Q: What does HSE06 on r2SCAN+rVV10 geometries give for a free-standing (111) slab of monoclinic (P21/c) ZrO2 with 3 cation layers (with 4 H2O taken up on each face per 49 Å² cell) (remark: not checked against measurements)?
A: The energy above the monoclinic bulk (space group P21/c), with H2O referenced to the free molecule at 0 K is -42.9 meV per cation.

Task: estimate the rev-vdW-DF2 result for CO overlayer on TiN(100) with both N and Ti exposed (1.07 nm² cell) (remark: a forced packing, past saturation).
Answer: work function at a coverage of 12.1 per nm² 5.07 eV, Bader net charge per adsorbed species (mean) at 12.1/nm² -0.22 e, work function at a coverage of 13.0 per nm² 5.29 eV and Bader net charge per adsorbed species (mean) at 13.0/nm² -0.16 e

Q: What does HSE06 on r2SCAN geometries give for a Zn atom (bonded to 3 O and 1 H; to 4 O without the defect; 1.75 Å from the defect) at interstitial H (charge -1; as H on metal; nearest metals Zn at 1.7 Å, Zn at 1.8 Å, Zn at 2.2 Å, Zn at 2.7 Å and Zn at 2.9 Å) in amorphous indium gallium zinc oxide with an atomic ratio of In:Ga:Zn = 1:1:4 (remark: such values missed their lab check; a learned potential made the glass; usually not the lowest form at this charge)?
A: The ⁶⁷Zn C_Q is 12.2 MHz.

Task: estimate the r2SCAN+rVV10 result for a parallel-plate capacitor of wurtzite-type Al0.67Sc0.33N(0001) with both Al(111) plates grounded (8 cation planes thick, ordered alloy with zigzag chains of the rarer cation, fcc Al strained to fit the film, abrupt single-domain model, with 1 N added for each outermost cation at its top interface, polarized toward the top interface, planes counted from the interface that the polarization points away from) (remark: not checked against measurements; an electrode reconstructed).
Answer: DOS(E_F) of cation plane 7 0.0011 per eV per cation and DOS(E_F) of cation plane 8 0.0050 per eV per cation